Computed values

Within rVV10, ZrSnPtS6 (P3m1) is found to have an average volume per atom of 21.9 Å³/atom.